First-principles data

interstitial H in amorphous InGaZnO4 (cooled at 3 K/ps), 168-atom sample no. 1, Fermi level at the conduction band minimum, against ½H2
functional: HISS
remark: a learned potential made the glass; not checked against measurements; includes a lasting rearrangement of the glass
formation energy of the charge -1 defect at its most stable site as an OH group with two electrons trapped alongside: 0.03 eV